DFT results

When a C-on-O substitution complexed with a Cl-on-O substitution in monoclinic zirconium dioxide in P2_1/c is calculated with DFT-HSE06 (remark: a level of C_O–Cl_O may be missing), the (3+/4+) level relative to the valence band maximum is 2.60 eV, the (3+/4+) level's depth below the conduction band minimum is 2.60 eV, the (-/3+) level relative to the valence band maximum is 2.85 eV, the (-/3+) level's depth below the conduction band minimum is 2.36 eV, the (2-/-) level relative to the valence band maximum is 5.16 eV and the (2-/-) level's depth below the conduction band minimum is 0.05 eV.